tetragonal Ga2BiSb [No. 115], ordered, space group P-4m2, 33% unlike pairs by r2SCAN → volume 30 Å³/atom
orthorhombic Co9Cu5 [No. 38] by SevenNet-0 (machine-learned potential) → volume 11 Å³/atom
cubic Ba4Pt [No. 221], (001)-plane biaxial strain: +1.5% by HISS → volume 54 Å³/atom
orthorhombic Ag3TeSe4 [No. 65], -1% [001] uniaxial strain by r2SCAN → volume 22 Å³/atom
tetragonal YZr4O10 [No. 87] by PBEsol → volume 11 Å³/atom
monoclinic Cs2CaZn2S4 [No. 12], +1% [010] uniaxial strain by r2SCAN → volume 27 Å³/atom
trigonal BaRhO6I [No. 149], pressure: 5 GPa by r2SCAN (remark: doubtful: two programs disagree under PBEsol) → volume 15 Å³/atom
Ca2Al3Ga5 [Amm2] by r2SCAN+SOC → volume 20 Å³/atom